First-principles data

We ran HSE06 on Ba3PbV2O8 (Amm2, #38) (remark: doubtful: it includes the strain energy of another functional's geometry) and found that its mixing enthalpy with respect to I4/mmm Ba2VO4 and I4/mmm Pb2VO4 is -11.19 meV atom⁻¹.